{"formula": "Pb6SiO8", "sg": "P63mc, No. 186", "case": "neutral Si_i, 30-atom simulation cell, with respect to the elemental phases", "xc": "GGA-PBEsol", "formation energy E_f [eV]": -0.2}
{"formula": "Ga2Al2SbAs3", "sg": "Amm2, No. 38", "case": "neutral v_As (site 2 of 2), 48-atom simulation cell, with respect to the elemental phases", "xc": "vdW-DF-C09", "remark": "doubtful: it includes the strain energy of another functional's geometry", "formation energy E_f [eV]": 3.2}
{"formula": "Be2Al3GaO8", "sg": "Pm, No. 6", "case": "neutral v_Al (site 1 of 3), 42-atom simulation cell, with respect to the elemental phases", "xc": "MACE-MPA-0 (machine-learned potential)", "formation energy E_f [eV]": 11.6}
{"formula": "PdAgCu2", "sg": "P4/mmm, No. 123", "case": "neutral v_Pd, 32-atom simulation cell, with respect to the elemental phases", "xc": "PET-OMat-S (machine-learned potential)", "formation energy E_f [eV]": 1.6}
{"formula": "In3Ga5As8", "sg": "Amm2, No. 38", "case": "neutral v_Ga (site 3 of 3), 32-atom simulation cell, with respect to the elemental phases", "xc": "PET-OMAD-S (machine-learned potential)", "formation energy E_f [eV]": 3.0}
{"formula": "LiGaTe2", "sg": "P-4m2, No. 115", "case": "neutral Te_i, 32-atom simulation cell, with respect to the elemental phases", "xc": "PBE+D3(BJ)", "remark": "doubtful: it includes the strain energy of another functional's geometry", "formation energy E_f [eV]": 1.2}
{"formula": "MgPbSeTe", "sg": "R3m, No. 160", "case": "neutral Se_Pb, 28-atom simulation cell, with respect to the elemental phases", "xc": "PW91", "remark": "doubtful: it includes the strain energy of another functional's geometry", "formation energy E_f [eV]": 2.0}
{"formula": "Ga3AsBi2", "sg": "Cm", "case": "neutral Bi-on-Ga antisite (next to 2 As and 2 Bi), 30-atom cell, from the pure elements", "xc": "PET-OMAD-S (machine-learned potential)", "formation energy E_f [eV]": 0.9}